First-principles data

1. cubic yttrium oxide, complex of a N dopant on an O site and a Ge dopant on an Y site, charge -2, on the Y site with 6 O at 2.28 Å: r²SCAN Bader charge of Y (one atom 3.9 Å from the defect's centre) 2.19 e, Bader charge of O (one atom 4.0 Å from the defect's centre) -1.42 e, Bader charge of Y (one atom 4.6 Å from the defect's centre) 2.20 e
2. IrAl (No. 221), vacancy-mediated Au diffusion, on Ir's site, paired with a vacancy of Ir: RPBE on r2SCAN geometries (remark: not checked against measurements) solute-vacancy binding energy (positive if they attract) 0.00 eV
3. initially bare Si0.5Ge0.5(100), with buckled dimers (p(2×2)), after adsorbing 1.6 O per nm², 1.23 nm² cell: r2SCAN+rVV10 (remark: a rebuilt layer, which a real surface needn't reach; one random arrangement of the alloy) mean Bader charge before the modification (surface Si bonded to 2 O of the added atoms) 0.06 e, mean Bader charge after the modification (surface Si bonded to 2 O of the added atoms) 1.44 e, mean length of the intact back bonds to Ge, Si before the modification (surface Si bonded to 2 O of the added atoms) 2.426 Å, mean length of the intact back bonds to Ge, Si after the modification (surface Si bonded to 2 O of the added atoms) 2.417 Å
4. silver (No. 225), Ir substituting for Ag at the (111) coherent twin boundary, relative to its site in the bulk: PBEsol on rescaled r2SCAN geometries (VASP) (remark: not checked against measurements) site energy (0.0 Å from the fault's middle, in hexagonal stacking) 0.042 eV, site energy (2.4 Å from the fault's middle, in cubic stacking) 0.024 eV
5. sapphire (alumina), complex of an Y dopant on an Al site and an Y dopant on an Al site, charge +2, spin 1, about C1 symmetry, nucleus: O with 4 Al at 1.88 to 2.02 Å, 2.46 Å from the atom with the most spin: DD-PBE0 on HSE06 geometries isotropic ¹⁷O hyperfine coupling a -7.87 MHz, axial ¹⁷O hyperfine coupling b (A∥ = a + 2b) -8.11 MHz, quadrupole coupling eQVzz/h of ¹⁷O -1.29 MHz, net spin on the atom (in its Voronoi cell) 0.090 electrons
6. bare Ir(111), band of the rock of CH3 bonded to Ir (2 modes per cell) at the reacting site before the step Me* + H* → CH4 (earlier: CH4 dissociates at a bond to H), 1.0 nm² cell: r2SCAN+rVV10 (remark: such values missed their lab check in r2SCAN+rVV10) harmonic wavenumber of the band's lowest mode 759 cm-1, harmonic wavenumber of the band's highest mode 771 cm-1
7. Zn-doped SrZrO3 perovskite (1 Zn replacing Sr per 8 f.u.), stress-free, space group Pm: HSE06 on r2SCAN+rVV10 geometries (remark: not checked against measurements) calculated band gap 5.36 eV
8. tetragonal (P42/nmc) ZrO2 with Nd on 6.25% of the cation sites and compensating vacancies on 1.56% of the O sites, clamped to the polar phase's (001) plane at 0% biaxial strain, in its own lowest orientation, one quasi-random Zr30Nd2O63 cell: GGA-PBEsol (remark: not checked against measurements) shortest edge of the pseudocubic cell 5.073 Å, middle edge of the pseudocubic cell 5.102 Å, longest edge of the pseudocubic cell 5.279 Å